DFT results

| crystal | space group | functional | result |
|---|---|---|---|
| rhombohedral CsLa₃P₂Se₂ | R-3m | the study of doping limits (r²SCAN, against HSE06's band edges) | p-type doping limit above the valence-band top 0.81 eV; n-type doping limit below the conduction-band bottom -0.78 eV |
| rock-salt CaTe | Fm-3m | the study of doping limits (r²SCAN+rVV10, against HSE06's band edges) | p-type doping limit above the valence-band top -0.63 eV; n-type doping limit below the conduction-band bottom -1.18 eV |
| tetragonal CuGaSi₂P₄ | I-42m | the study of doping limits (r²SCAN, against HSE06's band edges) | p-type doping limit above the valence-band top 0.23 eV; n-type doping limit below the conduction-band bottom 0.27 eV |
| monoclinic CaGaSnN₃ | Cc | the study of doping limits (r²SCAN, against HSE06's band edges) | p-type doping limit above the valence-band top 1.38 eV; n-type doping limit below the conduction-band bottom 0.40 eV; lower doping limit 0.40 eV |
| trigonal ordered HfSe₁.₇₅S₀.₂₅ | P3m1 | the study of doping limits (r²SCAN+rVV10, against HSE06's band edges) | p-type doping limit above the valence-band top 0.01 eV; n-type doping limit below the conduction-band bottom -0.98 eV |
| TlInSe2 | P63/mmc | the study of doping limits (r²SCAN+rVV10, against HSE06's band edges) | p-type doping limit above the valence-band top -0.61 eV; n-type doping limit below the conduction-band bottom -0.68 eV |
| triclinic Hg₁₁O₄I₂BrCl | P1 | the study of doping limits (r²SCAN+rVV10, against HSE06's band edges) | p-type doping limit above the valence-band top 0.83 eV |
| GaO | Aea2 | the study of doping limits (r²SCAN, against HSE06's band edges) | p-type doping limit above the valence-band top -0.08 eV; n-type doping limit below the conduction-band bottom -0.51 eV |